First-principles data

## HfGe4SiN8 [R3m]
HISS results
theoretical largest eigenvalue gap in the neighborhood of the Fermi level: 3.386 eV
theoretical HOMO-LUMO gap: 3.386 eV

## trigonal Zn$_2$CdTe$_3$ [P3m1, no. 156], I$_\text{Te}$ (site 1 of 6), 1 of 18 replaced
DFT-PBEsol results
theoretical largest eigenvalue gap in the neighborhood of the Fermi level: 0.569 eV
theoretical HOMO-LUMO gap: 0.000 eV

## Sc7CoBr12 [R-3]
DFT-HSE06 results
theoretical largest eigenvalue gap in the neighborhood of the Fermi level: 1.925 eV
theoretical HOMO-LUMO gap: 0.848 eV

## rhombohedral Al$_6$Ge$_5$ [R$\bar{3}$c, no. 167], Zn$_\text{Al}$, 1 of 24 replaced
r2SCAN+rVV10 results
theoretical largest eigenvalue gap in the neighborhood of the Fermi level: 0.578 eV
theoretical HOMO-LUMO gap: 0.000 eV

## triclinic SnW$_2$S$_4$Se$_2$ [P1, no. 1], Te$_\text{S}$ (site 4 of 4), 1 of 16 replaced
DFT-HSE06 results
theoretical largest eigenvalue gap in the neighborhood of the Fermi level: 0.769 eV
theoretical HOMO-LUMO gap: 0.769 eV

## trigonal CsGeBiBr$_6$ [P312, no. 149], Te$_\text{Br}$, 1 of 18 replaced
DFT-HSE06 results
theoretical largest eigenvalue gap in the neighborhood of the Fermi level: 1.838 eV
theoretical HOMO-LUMO gap: 1.361 eV
net spin magnetic moment per cell: 1 μ_B
maximum local spin moment: 0.556 μ_B

## rhombohedral TiP$_2$S$_6$ [R3, no. 146], neutral Vac$_\text{Ti}$, supercell of 36 atoms
r2SCAN+D3(BJ) results
theoretical largest eigenvalue gap in the neighborhood of the Fermi level: 1.107 eV
theoretical HOMO-LUMO gap: 0.000 eV

## triclinic SnK$_2$Se$_3$ [P$\bar{1}$, no. 2], neutral Sn$_\text{i}$, supercell of 36 atoms
DFT-HSE06 results
theoretical largest eigenvalue gap in the neighborhood of the Fermi level: 1.988 eV
theoretical HOMO-LUMO gap: 1.988 eV

## Li8Mn4Br15Cl [Imm2]
DFT-PBEsol results
theoretical largest eigenvalue gap in the neighborhood of the Fermi level: 1.506 eV
theoretical HOMO-LUMO gap: 1.506 eV

## HfZrGe2O8 [Pm], neutral Zr-on-Hf antisite, 48-atom cell
HISS+SOC results
theoretical largest eigenvalue gap in the neighborhood of the Fermi level: 4.919 eV
theoretical HOMO-LUMO gap: 4.919 eV

## Zn5SSe2Te2 [I-4m2], Sb substituting for Zn (next to 4 Te), 1 in 15
DD-RSH-CAM results
remark: doubtful
theoretical largest eigenvalue gap in the neighborhood of the Fermi level: 0.745 eV

## trigonal W$_2$NaRb$_3$O$_8$ [P$\bar{3}$m1, no. 164]
DFT-HSE06 results
theoretical largest eigenvalue gap in the neighborhood of the Fermi level: 6.393 eV
theoretical HOMO-LUMO gap: 6.393 eV